Simulation summary

amorphous SiO2 with 4.1 OH per nm², Si atom (in a molecule with no bond to the surface; bonded to N and 3 C) of intact adsorbed SiMe3(NEt2), coverage 0.69 per nm² by r²SCAN ΔSCF on r²SCAN+rVV10 geometries (remark: not checked against measurements; one small patch, and a learned potential made the glass; the surface is metastable, as it has a lower form; at best metastable, as a reacted form is lower) => core-level Si 2p3/2 binding-energy shift (relative to Si bonded to N and 3 C in gaseous SiMe3(NEt2)) 0.31 eV, initial-state part of the Si 2p3/2 shift (relative to Si bonded to N and 3 C in gaseous SiMe3(NEt2)) 0.93 eV, final-state (screening) part of the Si 2p3/2 shift (relative to Si bonded to N and 3 C in gaseous SiMe3(NEt2)) -0.62 eV